Simulation summary

hydrogen-passivated silicon (001) 2×1 surface having SB steps with rebonded edge atoms, reaction Si3H8(g) + H* → SiH3* + Si2H6(g) (exchange with a surface group; the molecule's Si atom gives one of its own H atoms to the leaving group, and takes the surface's) at a surface Si atom that is rebonded to a step, surface cell area 4.73 nm² by transition-state theory on ωB97M-V//r2SCAN+rVV10 (remark: not checked against measurements; a lower path may exist) => log₁₀ of the first-order rate constant for reaction from the adsorbed state, in s⁻¹, at 800 °C 3.7, log₁₀ of the first-order rate constant for reaction from the adsorbed state, in s⁻¹, at 1000 °C 5.1